Simulation summary

* β-Si3N4(0001) surface with 6.0 OH/nm² and 6.0 NH/nm², recoil ejection of H from the surface, H atom 0.07 Å below the topmost atom, with 1 H-O bond to the surface, 7.51 eV recoil along the outward surface normal, 1.50 nm² cell, 0 K, single trajectory: r2SCAN molecular dynamics force pulling the H atom back toward the surface at 1.43 fs 2.46 eV/Å, force pulling the H atom back toward the surface at 2.99 fs 5.23 eV/Å, force pulling the H atom back toward the surface at 4.86 fs 5.02 eV/Å, force pulling the H atom back toward the surface at 8.01 fs 1.34 eV/Å, force pulling the H atom back toward the surface at 12.76 fs 0.28 eV/Å
* pristine Mo(110) after an uptake of 4.8 H atoms nm⁻², recoil ejection of H from the surface, single trajectory, topmost H bonded to 3 Mo atoms of the slab and given 3.246 eV of kinetic energy along the outward normal, 0.84 nm² supercell, T = 0 K: r2SCAN molecular dynamics force pulling the H atom back toward the surface at 2.22 fs 1.66 eV/Å, force pulling the H atom back toward the surface at 4.79 fs 1.95 eV/Å, force pulling the H atom back toward the surface at 7.56 fs 1.69 eV/Å, force pulling the H atom back toward the surface at 12.47 fs 0.60 eV/Å, force pulling the H atom back toward the surface at 19.79 fs 0.24 eV/Å